fluorine-passivated α-Al2O3(0001) with 10.2 fluorine atoms per nm², reaction Al(HCOO)* + F* + HCOOH(g) → Al(HCOO)2* + HF(g) at a top Al atom (originally bonded to 3 F and 3 O), rebuilt surface structure, A_cell = 1.37 nm² by rev-vdW-DF2//r2SCAN+rVV10 (remark: not checked against measurements; the starting site has a lower form; the surface has many rebuilt forms, and lower ones may exist) => ΔE_rxn for the ligand-uptake step -0.53 eV
fluorine-terminated m-HfO2(-111) with a F surface density of 18.3 nm⁻², reaction Hf* + pyridine(g) → Hf(py)* (py = pyridine) at a top Hf atom (originally bonded to already come out onto the surface, 6.3 Å from its site, and has 6 F), rebuilt surface structure, A_cell = 1.31 nm² by ωB97M-V//r2SCAN+rVV10 (remark: not checked against measurements; the surface has many rebuilt forms, and lower ones may exist; the surface is metastable, as it has a lower form) => ΔE_rxn for the ligand-uptake step -1.80 eV
α-AlF3(01-12) with an added AlF3 monomer, reaction Al(NMe2)* + F* + HNMe2(g) → Al(NMe2)2* + HF(g) at the added Al atom (originally bonded to 5 F), 1.92 nm² surface cell by r2SCAN+rVV10 (remark: not checked against measurements) => ΔE_rxn for the ligand-uptake step 0.85 eV